First-principles data

Compound, Symmetry, Case, Method, Remark, Surface energy [J/m2], experiment
tetragonal CdCsAs, "P4/nmm, No. 129", "(100) slab, 11.5 Å thick layer", r²SCAN+rVV10, -, 0.50, -
Zr2In, C2/m, "(001) surface, 20.7 Å film", DFT-HSE06, doubtful: it includes the strain energy of another functional's geometry, 1.57, -
beta-rubidium silanide, -, "(010) slab, 13.4 Å thick layer", DFT-HSE06, -, 0.12, -
cubic PdSr₂Ba₆, "Fm3̄m, No. 225", "(111) slab, 14.4 Å thick layer", DFT-HSE06, doubtful: it includes the strain energy of another functional's geometry, 0.26, -
tetragonal Au₄LaBa, "I4̄m2, No. 119", "(100) slab, 8.4 Å thick layer", MS1, doubtful: it includes the strain energy of another functional's geometry, 0.75, -
tetragonal RuTa₈, "I4/mmm, No. 139", "(100) slab, 9.7 Å thick layer", r²SCAN+SOC, -, 3.10, -
MgSc3Ni2, P4/mmm, "(101) surface, 9.1 Å film", DFT-r2SCAN, -, 1.65, -
orthorhombic AuNiLa₂Mg₄, "Amm2, No. 38", "(010) slab, 11.0 Å thick layer", MACE-MPA-0 (machine-learned potential), -, 0.85, -
orthorhombic Al₂Sr₃Ge₂, "Immm, No. 71", "(010) slab, 12.0 Å thick layer", optB88-vdW, doubtful: it includes the strain energy of another functional's geometry, 1.06, -
tetragonal SnIrBaGe, "P4/nmm, No. 129", "(100) slab, 8.4 Å thick layer", DFT-HSE06, doubtful: it includes the strain energy of another functional's geometry, 0.63, -
trigonal Ga₂Co₂Ge, "P3̄m1, No. 164", "(101̄0) slab, 3.4 Å thick layer", DFT-HSE06, doubtful: it includes the strain energy of another functional's geometry, 1.87, -
rhombohedral cobalt, "R3̄m, No. 166", "(0001) slab, 22.6 Å thick layer", PET-OMat-S (machine-learned potential), -, 2.20, Co (phase not stated): mean surface energy 1.95 J/m² (at melting point)
orthorhombic InCu₅, "Cmmm, No. 65", "(100) slab, 3.8 Å thick layer", vdW-DF-C09, doubtful: it includes the strain energy of another functional's geometry, 1.78, -
monoclinic PbInBa₂P, "P2₁/m, No. 11", "(010) slab, 9.5 Å thick layer", DFT-r2SCAN, -, 0.64, -
NiAs-type titanium monosulfide, -, "(112̄0) slab, 4.8 Å thick layer", mBEEF, doubtful: it includes the strain energy of another functional's geometry, 1.00, -
cubic RuMoWV, "F4̄3m, No. 216", "(110) slab, 8.7 Å thick layer", DFT-r2SCAN, -, 2.92, -
MgY2Te4, C2/m, "(010) surface, 10.6 Å film", DFT-PBEsol, -, 0.57, -
tetragonal Ag₂Au₂La, "I4/mmm, No. 139", "(100) slab, 10.0 Å thick layer", DFT-HSE06, doubtful: it includes the strain energy of another functional's geometry, 0.97, -
monoclinic Y₃Te₂S₂, "C2/m, No. 12", "(001) slab, 14.4 Å thick layer", HSEsol, doubtful: it includes the strain energy of another functional's geometry, 0.41, -
hexagonal VNbCSn, "P6̄m2, No. 187", "(112̄0) slab, 7.9 Å thick layer", SevenNet-l3i5 (machine-learned potential), -, 1.73, -
Au8Sn, I4/mmm, "(110) surface, 12.5 Å film", DFT-PBEsol, -, 1.14, -
Mg4IrRhGe2, P-6m2, "(11-20) surface, 10.7 Å film", r²SCAN+SOC, doubtful: it includes the strain energy of another functional's geometry, 1.29, -
monoclinic Al₂GaInN₄, "C2/m, No. 12", "(010) slab, 4.5 Å thick layer", PET-OMat-S (machine-learned potential), -, 2.10, -
Hf6AgSb2, P-62m, "(10-10) surface, 6.7 Å film", DFT-HSE06, doubtful: it includes the strain energy of another functional's geometry, 1.78, -
tetragonal Zn₂AuLaGe, "I4mm, No. 107", "(100) slab, 4.2 Å thick layer", DFT-HSE06, doubtful: it includes the strain energy of another functional's geometry, 1.17, -
HfNb2Sb, Cmcm, "(001) surface, 5.3 Å film", AM05, doubtful: it includes the strain energy of another functional's geometry, 2.05, -
tetragonal ZnAgAu₂, "P4/mmm, No. 123", "(110) slab, 6.3 Å thick layer", BEEF-vdW, doubtful: it includes the strain energy of another functional's geometry, 0.75, -
Nb2Au, P4/nmm, "(100) surface, 5.0 Å film", DFT (LDA), doubtful: it includes the strain energy of another functional's geometry, 2.52, -
SrTiF6, R-3m, "(11-20) surface, 3.6 Å film", DFT (LDA), doubtful: it includes the strain energy of another functional's geometry, 0.40, -
orthorhombic Cd₅S₃SeTe, "Imm2, No. 44", "(100) slab, 8.5 Å thick layer", DFT-r2SCAN, -, 0.36, -
Mo3Cr, P4/mmm, "(110) surface, 8.7 Å film", DFT (LDA), doubtful: it includes the strain energy of another functional's geometry, 3.19, -
tetragonal Al₂VTi, "I4/mmm, No. 139", "(100) slab, 11.6 Å thick layer", r²SCAN+D3(BJ)-ATM, -, 2.16, -